Calculated properties

formula, space group, case, theory, remark, result, lab value
TaWGe2Si2, P4/mmm, -, PBEsol, -, volume per atom 14.6 Å³ per atom, -
monoclinic PbBi2Se4, C2/m, -, mBEEF, -, calculated bandgap 0.79 eV, PbBi2Se4 (R-3m): band gap = 0.32 eV
cubic perovskite SrSiO3, -, "Mo_{Si} defect, substituted fraction x = 1/8", r2SCAN, -, cell parameter a 3.707 angstrom; mean dopant-site bond length (CN = 6) 1.996 angstrom; volume change per atom 4.089 %, -
tetragonal LiAlO2, I4_1/amd, "neutral Va_{Al} defect, 40-atom host supercell, chemical potentials taken from the elemental phases", vdW-DF-cx, doubtful: it includes the strain energy of another functional's geometry, energy of formation 12.02 eV, -
orthorhombic Sc4BiTeS2, Pmmm, -, HSE06, -, density of states within about 0.4 eV of the Fermi energy 0.462 states/eV per atom, -
PdAu2, R-3m, -, SG4, -, density of states within about 0.2 eV of the Fermi energy 0.452 states/eV per atom, -
monoclinic Ga2Al3O8(100) surface, C2/m, film thickness 9.0 Å, r2SCAN+D3(BJ), -, specific surface energy 1.40 J m⁻², -
La8Co3Pd, R-3m, -, r2SCAN, doubtful: it includes the strain energy of another functional's geometry, enthalpy of mixing ΔH_mix from the R-3m end members La2Pd and La2Co -15.22 meV per atom, -
zinc-blende ZnS, F-43m, "Ge substituting for Zn, 1 in 16", r2SCAN+rVV10, -, ΔE_sub 2.77 eV, -
tetragonal LaRh4Ge2, P4_2/mnm, "neutral Va_{Rh} defect, 28-atom host supercell, chemical potentials taken from the elemental phases", r2SCAN, -, energy of formation 1.89 eV, -
trigonal Hf3IrAu2Al3, P31m, "neutral Ir_{Al} defect, 27-atom host supercell, chemical potentials taken from the elemental phases", HSE06, doubtful: it includes the strain energy of another functional's geometry, energy of formation 1.08 eV, -
FeIr4Zn, -, "slab model of the (110) surface, ~8 Å thick, outermost Fe replaced by Mn", HSE06, -, E_vac − E_F 5.01 eV, -
tetragonal Ba2CuN2, I4/mmm, -, r2SCAN, -, density of states within about 0.4 eV of the Fermi energy 0.584 states/eV per atom, -
tetragonal YRuGa5, P4/mmm, -, HISS, -, density of states within about 0.4 eV of the Fermi energy 0.278 states/eV per atom, -
InAl2BAs4, R3m, "(11-20) surface, 5.9 Å film", HSE12, -, calculated bandgap 0.71 eV, -
Hf4CuP, P4/mcc, "(101) surface, 8.1 Å film", HSE06, -, calculated bandgap 0.00 eV, -
MoN, P3m1, "Fe substituting for Mo, 1 in 18", r2SCAN, -, density of states within about 0.4 eV of the Fermi energy 0.518 states/eV per atom; spin polarization ratio near the Fermi energy -6.16 %; net magnetic moment of the simulation cell (spin only) 3.172 μ_B; max. atomic spin moment m_s 3.275 μ_B, -
trigonal SrY2S3(11-20) surface, P-3m1, film thickness 5.9 Å, SevenNet-l3i5 (machine-learned potential), -, specific surface energy 0.86 J m⁻², -
tetragonal Al2CO, I-42d, "S_{O} defect, substituted fraction x = 1/8", MS2, doubtful: it includes the strain energy of another functional's geometry, ΔE_sub 4.19 eV, -
Lu2O3, R-3c, "(10-11) surface, 9.2 Å film", r2SCAN+D3(BJ), -, EA 2.00 eV, Lu2O3 (Ia-3): electron affinity = 2 eV
W3GeSi5, Fmm2, "Nb substituting for W (next to 3 Ge and 7 Si), 8.33% Nb", HSE06, -, density of states within about 0.4 eV of the Fermi energy 0.138 states/eV per atom, -
tetragonal CrTiZrN3(110) surface, I4mm, film thickness 6.5 Å, HSE12, -, net magnetic moment μ 0.53 μ_B/atom, -
ScRuGa5, P4/mmm, "neutral O interstitial, 28-atom cell", r2SCAN, -, maximum change in position of a host atom 0.287 angstrom, -
orthorhombic BaSnO2, Pmmn, -, HSE06, -, mean nearest-neighbour distance 2.147 angstrom; lattice parameter b 6.394 angstrom; length of lattice vector c 7.718 angstrom; average distance between Ba and its 6 nearest neighbours 2.709 angstrom, -
Ni2AuIn2, P4/mbm, "(101) surface, 12.0 Å film", BEEF-vdW, doubtful: it includes the strain energy of another functional's geometry, specific surface energy 1.05 J m⁻², -
La3GaSi, P21/m, -, r2SCAN, doubtful: it includes the strain energy of another functional's geometry, E_form -0.59 eV/atom, -
tetragonal NaLi2TeF, P4/mmm, -, WC, -, volume per atom 16.9 Å³ per atom, -
orthorhombic CuCoNiS4, Imma, "neutral Va_{S} defect (next to 2 Co, 1 Cu and 1 Ni), supercell of 28 atoms", LDA, -, density of states within about 0.4 eV of the Fermi energy 0.493 states/eV per atom, -
orthorhombic GaAl2As2Sb, Imm2, "Si_{Ga} defect, substituted fraction x = 1/9", PBEsol, -, calculated widest DOS gap near the Fermi level E_F 0.681 eV; calculated E_LUMO − E_HOMO 0.000 eV, -
monoclinic Sr6S5Se, C2/m, "Ba_{Sr} defect (site 1 of 2), substituted fraction x = 1/24", SevenNet-l3i5 (machine-learned potential), -, ΔE_sub 0.23 eV, -
Cd2SnSiP4, I-4, -, MS1, -, calculated minimum direct band gap 1.674 eV, -
tetragonal Ta3Pt4, I4/mmm, -, optPBE-vdW, -, calculated bandgap 0.00 eV, -